DFT results

Calculations on a complex of a missing O atom and a H interstitial defect in ordered Hf₀.₅Zr₀.₅O₂ [Pc, monoclinic] (at an O site coordinated by 1 Hf and 2 Zr (mean distance 2.11 Å), magnetic moment 0 μB in charge state +1 and 1 μB in charge state 0) with r2SCAN meta-GGA (remark: one charge is never the lowest (negative U); such values missed their lab check) yield a Franck–Condon shift dFC in charge state +1, from the geometry of charge state 0 of 0.89 eV, a Huang–Rhys factor on the q = +1 potential energy surface, starting from the q = 0 structure of 21, an effective vibrational energy ħΩ of the charge +1 state along the +1/0 configuration coordinate of 34 meV and an effective vibrational energy ħΩ of the charge 0 state along the +1/0 configuration coordinate of 27 meV.